Calculations on the point defect Pt_{i} in 4H-silicon carbide (total magnetic moment 1 μB for q = +1 and 0 μB for q = 0) with HISS (remark: such values missed their lab check) yield a 0 K emission peak width (FWHM) for capture of a CBM electron by the +1 charge state of 0.44 eV and an emission bandwidth at 0 K for hole capture by a center of charge 0 of 0.33 eV.

With DD-r2SCAN, we obtain for the point defect Ag_{Hf} in monoclinic hafnium oxide (P21/c) (total magnetic moment 0 μB for q = -1 and 1 μB for q = -2) (remark: such values missed their lab check) a 0 K emission peak width (FWHM) for capture of a CBM electron by the -1 charge state of 0.54 eV.

With HSE, we obtain for P on O's site in alpha-Al2O3 (R-3c) (net spin 1 μB at charge 0 and 0 μB at charge -1) (remark: such values missed their lab check) a 0 K emission peak width (FWHM) for capture of a CBM electron by the 0 charge state of 0.73 eV and an emission bandwidth at 0 K for hole capture by a center of charge -1 of 0.71 eV.

Calculations on the point defect V_{O} in hexagonal lanthanum oxide (6-coordinate O site, mean O–La bond length 2.73 Å, spin-only moments 1 μB (charge +1) and 0 μB (charge 0)) with r²SCAN (remark: the host also self-traps holes; such values missed their lab check) yield an emission bandwidth at 0 K for hole capture by a center of charge 0 of 0.39 eV.

With DD-r2SCAN, we obtain for a technetium-on-gallium substitution in wurtzite GaN (P6$_3$mc) (spin-polarized, total moment 1 μB at charge state +1 and 0 μB at charge state 0) (remark: such values missed their lab check) a 0 K emission peak width (FWHM) for capture of a CBM electron by the +1 charge state of 0.42 eV and an emission bandwidth at 0 K for hole capture by a center of charge 0 of 0.42 eV.

Calculations on Au on Si's site next to interstitial F in diamond cubic Si (Fd-3m) (net spin 1 μB at charge +1 and 2 μB at charge 0) with r²SCAN (remark: it has rearranged away from the named sites; the spin is unsure; such values missed their lab check) yield a 0 K emission peak width (FWHM) for capture of a CBM electron by the +1 charge state of 0.06 eV and an emission bandwidth at 0 K for hole capture by a center of charge 0 of 0.04 eV.

With DD-r2SCAN, we obtain for the point defect Ir_{i} in beta-silicon nitride (P63/m) (total magnetic moment 1 μB for q = 0 and 0 μB for q = -1) (remark: such values missed their lab check) a 0 K emission peak width (FWHM) for capture of a CBM electron by the 0 charge state of 0.47 eV and an emission bandwidth at 0 K for hole capture by a center of charge -1 of 0.52 eV.

With HISS, we obtain for the point defect Li_{In} in c-indium oxide (6-coordinate In site, mean In–O bond length 2.19 Å, spin-only moments 1 μB (charge +1) and 0 μB (charge 0)) (remark: the same atoms are lower as another defect; such values missed their lab check) a 0 K emission peak width (FWHM) for capture of a CBM electron by the +1 charge state of 0.50 eV.

Calculations on the point defect Os_{Zr} in baddeleyite (zirconia) (total magnetic moment 2 μB for q = 0 and 1 μB for q = -1) with HISS (remark: such values missed their lab check) yield a 0 K emission peak width (FWHM) for capture of a CBM electron by the 0 charge state of 0.56 eV.

Calculations on Ti on Ga's site in zinc-blende GaAs (F-43m) (net spin 0 μB at charge +1 and 1 μB at charge 0) with r²SCAN (remark: such values missed their lab check) yield a 0 K emission peak width (FWHM) for capture of a CBM electron by the +1 charge state of 0.11 eV and an emission bandwidth at 0 K for hole capture by a center of charge 0 of 0.11 eV.

With DD-r2SCAN, we obtain for the point defect V_{Ga} in beta-gallium oxide (C2/m) (4-fold O-coordinated Ga site, mean distance 1.84 Å, total magnetic moment 1 μB for q = 0 and 2 μB for q = -1, metastable configuration for q = 0) (remark: one charge is never the lowest (negative U); may be a broken-symmetry spin state; the host also self-traps holes; such values missed their lab check) an emission bandwidth at 0 K for hole capture by a center of charge -1 of 0.47 eV.

With DD-r2SCAN, we obtain for the point defect Nb_{Ge} in Ge (germanium) (total magnetic moment 1 μB for q = 0 and 2 μB for q = -1) (remark: such values missed their lab check) a 0 K emission peak width (FWHM) for capture of a CBM electron by the 0 charge state of 0.05 eV.